Calculated properties

Formula	Symmetry	System	Method	Remark	Result
Ga<sub>5</sub>PtRh<sub>4</sub>(110)	#123	4.1 Å film	HSE06 hybrid DFT	doubtful: it includes the strain energy of another functional's geometry	surface energy 1.56 J/m²
tetrataenite (NiFe)	-	(110) facet, 5.2 Å film	DFT-LDA	-	work function 4.62 eV
MnCuBr<sub>6</sub>	#12	neutral vacant Br site (site 2 of 2), 24-atom cell, from the pure elements	GAM	doubtful: it includes the strain energy of another functional's geometry	formation energy -0.31 eV
NbCaBa<sub>2</sub>O<sub>6</sub>	#12	-	r2SCAN meta-GGA	-	shortest distance between two atoms 1.987 Å
NbZr<sub>3</sub>HfN<sub>5</sub>(110)	#107	4.5 Å film	DFT-LDA	-	work function 2.50 eV
SbSeCl	P3m1	sheet, 1 layer	HSE12	-	calculated band gap 2.18 eV
InAuSb	#156	neutral vacant In site, 27-atom cell	HSE06 hybrid DFT	-	density of states within about 0.4 eV of the Fermi level 0.432 states/eV per atom
Cu<sub>2</sub>V<sub>3</sub>	#139	-	DFT-LDA	-	density of states within about 0.4 eV of the Fermi level 0.795 states/eV per atom
Rh<sub>3</sub>Ru(100)	#139	5.7 Å film	HSE06 hybrid DFT	-	calculated band gap 0.00 eV
FeB	#63	Fe-site Sb, 1 in 12	N12	doubtful: it includes the strain energy of another functional's geometry	substitution energy 4.88 eV
Mo<sub>3</sub>AsP<sub>2</sub>	#155	-	HSE06 hybrid DFT	doubtful: it includes the strain energy of another functional's geometry	formation energy -0.58 eV per atom
Sn<sub>4</sub>Sr<sub>3</sub>Sb	#140	neutral Sb on the Sn site, 32-atom cell	r2SCAN meta-GGA	-	density of states within about 0.4 eV of the Fermi level 0.423 states/eV per atom
KLi2SbSe4	I-42m	(100) surface, 3.5 Å film	DFT (PBEsol)	-	surface energy 0.27 J/m²
NiPd<sub>3</sub>Se<sub>6</sub>	#146	Se-site S (site 1 of 2), 1 in 24	optB88-vdW	doubtful: it includes the strain energy of another functional's geometry	substitution energy -0.38 eV
Sc<sub>2</sub>SSe<sub>2</sub>	#71	Se-site As, 10% As	DFT (PBEsol)	-	calculated gap between filled and empty levels 0.000 eV
NaTlO2	P63/mmc	-	r2SCAN meta-GGA	-	lattice constant a 3.351 Å; lattice constant c 11.24 Å
Mo2SeTe3	Pm	-	SG4	doubtful: it includes the strain energy of another functional's geometry	formation energy -0.37 eV per atom
TiNbCAs	P-6m2	-	PET-MAD-S 1.6 (machine-learned potential)	-	shear modulus (Hill average) 118.1 GPa; Young's modulus (Hill average) 290.6 GPa; elastic constant C11 305.4 GPa; elastic constant C12 100.2 GPa; elastic constant C13 122.8 GPa; elastic constant C33 317.5 GPa
Tl<sub>3</sub>RbI<sub>4</sub>	#65	neutral H interstitial, 32-atom cell, from the pure elements	HSE06 hybrid DFT	doubtful: it includes the strain energy of another functional's geometry	formation energy 2.26 eV
Zn<sub>3</sub>CdMgTe<sub>5</sub>	#160	-	HSE12s	-	calculated smallest direct gap 1.975 eV
Cu<sub>2</sub>Ba<sub>2</sub>SSe<sub>2</sub>	#12	-	CAM-B3LYP	-	calculated widest gap near the Fermi level 4.768 eV; calculated gap between filled and empty levels 4.768 eV
Ga<sub>2</sub>Ca<sub>2</sub>Sr(100)	#139	7.3 Å film	r2SCAN meta-GGA	-	surface energy 0.59 J/m²
RaGa2Br6	R3	sheet, 1 layer	HSE06+D3(BJ)	-	ionization potential 7.37 eV
CdNa<sub>2</sub>GeSe<sub>4</sub>	#82	neutral vacant Na site (site 1 of 2), 32-atom cell, from the pure elements	MACE-MPA-0 (machine-learned potential)	-	formation energy 2.02 eV